Calculated properties

Task: estimate the PBEsol result for Mo diffusion along the coincidence interface of Ru(0001) with Ta-terminated WC-type TaN(0001) (matched at 16:13 surface cells, rotated by 13.9°, TaN strained by 2.2% and 2.2%) (remark: the same calculation in r2SCAN missed its lab check; an idealized interface; metastable, as the host can rebuild around the defect).
Answer: energy difference between the substitutional Mo–vacancy pair on Ru sites and the most stable state of Mo there 1.54 eV